crystal	space group	functional	θD from the mean sound velocity [K]
Ti2SSeTe2	Imm2	DFT (PBEsol)	238.6